First-principles data

When A15 Mo3Ge in Pm-3n is calculated with r2SCAN meta-GGA, the elongation ratio of the Wulff shape is 1, the equilibrium morphology flatness is 1, the percentage area of the main crystallographic form in the equilibrium habit is 43 %, the Wulff-shape surface energy Σγ_hkl A_hkl/ΣA_hkl is 2.514 J m-2, the 5 nm particle formation energy is 0.135 eV atom⁻¹ and the equilibrium morphology sphericity is 0.97.

When the titanium niobium carbide Ti2NbC3 in Pnma, No. 62 is calculated with r2SCAN meta-GGA, the elongation ratio of the Wulff shape is 1.02, the equilibrium morphology flatness is 1, the percentage area of the main crystallographic form in the equilibrium habit is 67 %, the Wulff-shape surface energy Σγ_hkl A_hkl/ΣA_hkl is 1.64 J m-2, the 5 nm particle formation energy is -0.740 eV atom⁻¹ and the equilibrium morphology sphericity is 0.81.

When SrHfO3 in Cmcm is calculated with r2SCAN+rVV10, the elongation ratio of the Wulff shape is 1.032, the equilibrium morphology flatness is 1.04, the percentage area of the main crystallographic form in the equilibrium habit is 19 %, the Wulff-shape surface energy Σγ_hkl A_hkl/ΣA_hkl is 1.61 J m-2, the 5 nm particle formation energy is -3.534 eV atom⁻¹ and the equilibrium morphology sphericity is 0.93.

We ran r2SCAN+rVV10 on Hf3Zn2Ga10Al in P4mm and found that its elongation ratio of the Wulff shape is 1, its equilibrium morphology flatness is 1.23, its Wulff-shape surface energy Σγ_hkl A_hkl/ΣA_hkl is 1.11 J m-2, its 5 nm particle formation energy is -0.109 eV atom⁻¹, its equilibrium morphology sphericity is 0.92 and its area fraction of {001} facets in the Wulff shape is 18.4 %.

When the zirconium nickel arsenide Zr2Ni3As3 in Pnma, No. 62 is calculated with r2SCAN meta-GGA, the elongation ratio of the Wulff shape is 1.02, the equilibrium morphology flatness is 1.14, the percentage area of the main crystallographic form in the equilibrium habit is 21.8 %, the Wulff-shape surface energy Σγ_hkl A_hkl/ΣA_hkl is 1.36 J m-2, the 5 nm particle formation energy is -0.695 eV atom⁻¹ and the equilibrium morphology sphericity is 0.94.

We ran r2SCAN meta-GGA on TiO2-II in Pbcn, No. 60 and found that its elongation ratio of the Wulff shape is 1.073, its equilibrium morphology flatness is 1.09, its percentage area of the main crystallographic form in the equilibrium habit is 54 %, its Wulff-shape surface energy Σγ_hkl A_hkl/ΣA_hkl is 1.09 J m-2, its 5 nm particle formation energy is -3.230 eV atom⁻¹ and its equilibrium morphology sphericity is 0.94. When TiO2 (rutile, P42/mnm) is measured, the mean surface energy is 2.2 J/m² (calorimetry).

We ran r2SCAN+rVV10 on the gallium antimonide GaSb and found that its elongation ratio of the Wulff shape is 1, its equilibrium morphology flatness is 1, its Wulff-shape surface energy Σγ_hkl A_hkl/ΣA_hkl is 0.715 J m-2, its 5 nm particle formation energy is -0.046 eV atom⁻¹ and its equilibrium morphology sphericity is 0.95.

We ran r2SCAN meta-GGA on the lithium zirconium sulfide LiZrS2 in R3m, No. 160 and found that its elongation ratio of the Wulff shape is 1, its equilibrium morphology flatness is 1.45, its percentage area of the main crystallographic form in the equilibrium habit is 43 %, its Wulff-shape surface energy Σγ_hkl A_hkl/ΣA_hkl is 0.513 J m-2, its 5 nm particle formation energy is -1.632 eV atom⁻¹ and its equilibrium morphology sphericity is 0.87.

When Co13Pt3 in P-6m2 is calculated with r2SCAN meta-GGA, the elongation ratio of the Wulff shape is 1, the equilibrium morphology flatness is 1.04, the percentage area of the main crystallographic form in the equilibrium habit is 28 %, the Wulff-shape surface energy Σγ_hkl A_hkl/ΣA_hkl is 2.20 J m-2, the 5 nm particle formation energy is 0.153 eV atom⁻¹ and the equilibrium morphology sphericity is 0.96.

When L12 CoPt3 is calculated with r2SCAN meta-GGA, the elongation ratio of the Wulff shape is 1, the equilibrium morphology flatness is 1, the Wulff-shape surface energy Σγ_hkl A_hkl/ΣA_hkl is 1.836 J m-2, the 5 nm particle formation energy is 0.083 eV atom⁻¹ and the equilibrium morphology sphericity is 0.92.

When the magnesium scandium chromium sulfide Mg2Sc3CrS8 in R-3m, No. 166 is calculated with r2SCAN meta-GGA (remark: with most of the surface rearranged), the elongation ratio of the Wulff shape is 1.01, the equilibrium morphology flatness is 1, the Wulff-shape surface energy Σγ_hkl A_hkl/ΣA_hkl is 0.67 J m-2 and the 5 nm particle formation energy is -1.715 eV atom⁻¹.

When the scandium indium sulfide Sc3InS in Pnma, No. 62 is calculated with r2SCAN+rVV10, the elongation ratio of the Wulff shape is 1.13, the equilibrium morphology flatness is 1.02, the percentage area of the main crystallographic form in the equilibrium habit is 33 %, the Wulff-shape surface energy Σγ_hkl A_hkl/ΣA_hkl is 1.30 J m-2, the 5 nm particle formation energy is -0.932 eV atom⁻¹ and the equilibrium morphology sphericity is 0.94.

We ran r2SCAN meta-GGA on MnFeCo2 in P4/mmm and found that its elongation ratio of the Wulff shape is 1.04, its equilibrium morphology flatness is 1, its Wulff-shape surface energy Σγ_hkl A_hkl/ΣA_hkl is 2.67 J m-2, its 5 nm particle formation energy is 0.032 eV atom⁻¹ and its equilibrium morphology sphericity is 0.98.

When the tungsten nickel boride W3NiB3 in Cmcm, No. 63 is calculated with r2SCAN meta-GGA, the elongation ratio of the Wulff shape is 1.06, the equilibrium morphology flatness is 1.03, the percentage area of the main crystallographic form in the equilibrium habit is 30 %, the Wulff-shape surface energy Σγ_hkl A_hkl/ΣA_hkl is 3.149 J m-2, the 5 nm particle formation energy is -0.183 eV atom⁻¹ and the equilibrium morphology sphericity is 0.94.

When Ag2MgSiTe4 in I-42m, No. 121 is calculated with r2SCAN+rVV10 (remark: with most of the surface rearranged), the elongation ratio of the Wulff shape is 1, the equilibrium morphology flatness is 1.235, the Wulff-shape surface energy Σγ_hkl A_hkl/ΣA_hkl is 0.40 J m-2, the 5 nm particle formation energy is -0.192 eV atom⁻¹ and the equilibrium morphology sphericity is 0.91.

When YSbO4 in P-1, No. 2 is calculated with r2SCAN meta-GGA, the elongation ratio of the Wulff shape is 1.15, the equilibrium morphology flatness is 1.11, the percentage area of the main crystallographic form in the equilibrium habit is 21 %, the Wulff-shape surface energy Σγ_hkl A_hkl/ΣA_hkl is 1.32 J m-2, the 5 nm particle formation energy is -2.491 eV atom⁻¹ and the equilibrium morphology sphericity is 0.89.

We ran r2SCAN+rVV10 on ordered Mg0.25Zn0.75S in P-43m, No. 215 and found that its elongation ratio of the Wulff shape is 1, its equilibrium morphology flatness is 1, its percentage area of the main crystallographic form in the equilibrium habit is 96.6 %, its Wulff-shape surface energy Σγ_hkl A_hkl/ΣA_hkl is 0.72 J m-2, its 5 nm particle formation energy is -1.014 eV atom⁻¹ and its equilibrium morphology sphericity is 0.91.

We ran r2SCAN meta-GGA on the zirconium ruthenium oxide Zr3RuO in Cmcm, No. 63 and found that its elongation ratio of the Wulff shape is 1.02, its equilibrium morphology flatness is 1.2, its percentage area of the main crystallographic form in the equilibrium habit is 24 %, its Wulff-shape surface energy Σγ_hkl A_hkl/ΣA_hkl is 1.75 J m-2, its 5 nm particle formation energy is -1.195 eV atom⁻¹ and its equilibrium morphology sphericity is 0.94.

When Y4SiS3 in I4/mmm, No. 139 is calculated with r2SCAN+rVV10, the elongation ratio of the Wulff shape is 1.06, the equilibrium morphology flatness is 1, the Wulff-shape surface energy Σγ_hkl A_hkl/ΣA_hkl is 0.92 J m-2, the 5 nm particle formation energy is -1.842 eV atom⁻¹, the equilibrium morphology sphericity is 0.82 and the area fraction of {001} facets in the Wulff shape is 30 %.

We ran r2SCAN meta-GGA on the nickel oxide Ni3O4 in Cmmm, No. 65 and found that its elongation ratio of the Wulff shape is 1.14, its equilibrium morphology flatness is 1.11, its Wulff-shape surface energy Σγ_hkl A_hkl/ΣA_hkl is 1.317 J m-2 and its 5 nm particle formation energy is -1.006 eV atom⁻¹.

We ran r2SCAN meta-GGA on Ag3GeO4 in P-43n and found that its elongation ratio of the Wulff shape is 1, its equilibrium morphology flatness is 1, its percentage area of the main crystallographic form in the equilibrium habit is 71 %, its Wulff-shape surface energy Σγ_hkl A_hkl/ΣA_hkl is 0.607 J m-2, its 5 nm particle formation energy is -0.696 eV atom⁻¹ and its equilibrium morphology sphericity is 0.94.

When the zirconium oxide Zr6O in P-31m, No. 162 is calculated with r2SCAN meta-GGA, the elongation ratio of the Wulff shape is 1, the equilibrium morphology flatness is 1.021, the percentage area of the main crystallographic form in the equilibrium habit is 30 %, the Wulff-shape surface energy Σγ_hkl A_hkl/ΣA_hkl is 1.79 J m-2, the 5 nm particle formation energy is -0.572 eV atom⁻¹ and the equilibrium morphology sphericity is 0.96.

We ran r2SCAN meta-GGA on the Li-Er-Ir compound LiEr3Ir2 in P-3m1, No. 164 (remark: with most of the surface rearranged) and found that its elongation ratio of the Wulff shape is 1, its equilibrium morphology flatness is 1.011, its percentage area of the main crystallographic form in the equilibrium habit is 28 %, its Wulff-shape surface energy Σγ_hkl A_hkl/ΣA_hkl is 1.25 J m-2, its 5 nm particle formation energy is -0.623 eV atom⁻¹ and its equilibrium morphology sphericity is 0.96.

We ran r2SCAN meta-GGA on the hafnium zirconium carbide HfZr2C2 in C2/c, No. 15 and found that its elongation ratio of the Wulff shape is 1.11, its equilibrium morphology flatness is 1.01, its percentage area of the main crystallographic form in the equilibrium habit is 56.2 %, its Wulff-shape surface energy Σγ_hkl A_hkl/ΣA_hkl is 1.93 J m-2, its 5 nm particle formation energy is -0.583 eV atom⁻¹ and its equilibrium morphology sphericity is 0.85.